Compound, System, Functional, Remark, Result
isolated neutral Ti–Ga atom pair, "lowest state found, impact parameter b = 0, vs. E_cm", scalar-relativistic LDA, not checked against measurements, r_min at 1000 eV 0.524 Å; r_min at 3000 eV 0.3635 Å
isolated neutral Zn–Ru atom pair, "lowest state found, impact parameter b = 0, vs. E_cm", scalar-relativistic r2SCAN, not checked against measurements, r_min at 1000 eV 0.611 Å; r_min at 3000 eV 0.4385 Å
an isolated pair of neutral Y and Au atoms, "lowest electronic state found, head-on collision, by centre-of-mass energy", scalar-relativistic Hartree-Fock, not checked against measurements, r_min at 1 eV 2.142 Å; r_min at 3 eV 2.008 Å; r_min at 10 eV 1.755 Å; r_min at 30 eV 1.488 Å; r_min at 100 eV 1.205 Å; r_min at 300 eV 0.965 Å
an isolated pair of neutral Na and Zn atoms, "lowest electronic state found, head-on collision, by centre-of-mass energy", scalar-relativistic CCSD(T), not checked against measurements, r_min at 1 eV 2.197 Å; r_min at 3 eV 1.836 Å; r_min at 10 eV 1.430 Å; r_min at 30 eV 1.132 Å; r_min at 100 eV 0.873 Å; r_min at 300 eV 0.647 Å
an isolated pair of neutral N atoms, "lowest electronic state found, head-on collision, by centre-of-mass energy", scalar-relativistic CCSD(T), not checked against measurements, r_min at 1000 eV 0.2187 Å; r_min at 3000 eV 0.119 Å
an isolated pair of neutral Ni and Pd atoms, "lowest electronic state found, head-on collision, by centre-of-mass energy", scalar-relativistic Hartree-Fock, not checked against measurements, r_min at 1000 eV 0.607 Å; r_min at 3000 eV 0.4356 Å
isolated neutral Al–In atom pair, "lowest state found, impact parameter b = 0, vs. E_cm", scalar-relativistic ωB97M-V, not checked against measurements, r_min at 1 eV 2.012 Å; r_min at 3 eV 1.855 Å; r_min at 10 eV 1.590 Å; r_min at 30 eV 1.304 Å; r_min at 100 eV 1.015 Å; r_min at 300 eV 0.781 Å
an isolated pair of neutral He and Al atoms, "lowest electronic state found, head-on collision, by centre-of-mass energy", scalar-relativistic PBE0, not checked against measurements, r_min at 1 eV 1.679 Å; r_min at 3 eV 1.312 Å; r_min at 10 eV 1.004 Å; r_min at 30 eV 0.764 Å; r_min at 100 eV 0.515 Å; r_min at 300 eV 0.3009 Å
isolated neutral Ru–Hg atom pair, "lowest state found, impact parameter b = 0, vs. E_cm", scalar-relativistic ωB97M-V, not checked against measurements, r_min at 1000 eV 0.743 Å; r_min at 3000 eV 0.545 Å
isolated neutral He–Ti atom pair, "lowest state found, impact parameter b = 0, vs. E_cm", scalar-relativistic PBE0, not checked against measurements, r_min at 1000 eV 0.210 Å; r_min at 3000 eV 0.1082 Å
an isolated pair of neutral Sc and Re atoms, "lowest electronic state found, head-on collision, by centre-of-mass energy", scalar-relativistic MP2, "not checked against measurements; lacks spin-orbit coupling, which matters here; less sure, as one determinant describes the pair poorly; far from CCSD(T), as second order isn't enough", r_min at 1 eV 1.608 Å
isolated neutral Si–Mo atom pair, "lowest state found, impact parameter b = 0, vs. E_cm", scalar-relativistic PBE0, not checked against measurements, r_min at 1000 eV 0.520 Å; r_min at 3000 eV 0.3487 Å